| crystal | space group | system | functional | remark | result |
|---|---|---|---|---|---|
| ordered Mg0.25Cd0.75S | Amm2, #38 | uniaxially strained by -1.5% along [001] | PBE | - | cell parameter a 4.174 Å; b 8.339 Å; lattice parameter c 11.53 Å; density ρ 4.054 g/cm³; mean distance to the closest neighbouring atom 2.512 Å; minimum distance from Mg to its nearest neighbors 2.476 Å |
| GeSiCSn | P3m1 | +1.6% biaxial strain in the (0001) plane | HSE06 | doubtful: it includes the strain energy of another functional's geometry | total energy per atom referenced to zero strain 14.18 meV/atom |